Q: What does LDA give for triclinic AlAs4Ga5Sb2 [#1]?
A: The computed ε(lowest unoccupied) − ε(highest occupied) is 0.108 eV.

Q: What does rSCAN give for the (11-20) surface of Al2AsP [P3m1] (5.9 Å film)?
A: The VBM depth below vacuum is 5.86 eV.

Q: What does r²SCAN give for trigonal Al6As3N2P [#157]?
A: The theoretical density is 3.526 g/cm3, the average nearest-neighbor distance ⟨dNN⟩ is 2.122 Å, the lattice parameter along the a axis is 6.338 Å, the cell length c is 6.033 Å, the average nearest-neighbor distance around P (CN = 4) is 2.455 Å and the average nearest-neighbor distance around N (CN = 4) is 2.009 Å.

Task: estimate the WC result for tetragonal BaCa3Cl4F4 [#107].
Answer: average volume per atom 18.5 A^3/atom

Task: estimate the HSEsol result for a sheet of Br2GeN2Sn3 (remark: doubtful).
Answer: VBM depth below vacuum 5.84 eV

Q: What does r²SCAN give for a (10-10)-oriented trigonal Cd5MgS5Se surface [#157] (6.2 Å thick film)?
A: The surface energy γ is 0.46 J m-2.

Q: What does PBE give for the (100) surface of Al3NAs2 [I-4m2] (9.4 Å film)?
A: The surface energy γ is 0.55 J m-2.

Task: estimate the PBEsol result for a (110)-oriented tetragonal Al2CuMn surface [#123] (4.0 Å thick film).
Answer: average nearest-neighbor distance ⟨dNN⟩ 2.507 Å, distance between the top and bottom atomic planes of the slab 2.207 Å and shortest interatomic contact 2.487 Å

Q: What does revPBE+D3 give for a sheet of rhombohedral Bi2SeTe2 [#166] (3 ML)?
A: The electron affinity (EA) is 4.57 eV.

Q: What does LDA give for a neutral N vacancy in wurtzite AlN [P63mc] (36-atom cell, N-rich)?
A: The formation energy E_f is 6.65 eV.

Task: estimate the rev-vdW-DF2 result for the neutral molybdenum vacancy (VMo) in 2H-MoS2 [#194] (24-atom supercell) (remark: doubtful: the moment doesn't fit the electron count, so bands are partly filled on this k-mesh).
Answer: computed ε(lowest unoccupied) − ε(highest occupied) 0.000 eV

Task: estimate the PET-OMat-S (machine-learned potential) result for the neutral selenium vacancy (VSe) in rock salt SeSr [#225] (supercell of 32 atoms, under selenium-rich conditions).
Answer: formation energy E_f 4.58 eV